Simulation summary

crystal	symmetry	system	theory	remark	formation energy [eV per atom]
Cs2AuCuTeSe	No. 12	(2+2) SL	SOGGA	doubtful: it includes the strain energy of another functional's geometry	-0.59
Ba3STeSe	No. 10	(1+1) SL	HSE	-	-2.18
Hg4SrBiAs	No. 160	(1+1) SL	r²SCAN	-	-0.21
Nb2CoIrSi2	No. 115	(2+2) SL	DFT-LDA	-	-0.70